compound & symmetry & functional & effective mass of electrons [mₑ] \\
\hline
MgHgS2 & P-4m2 & DFT (PBEsol) & 0.15 \\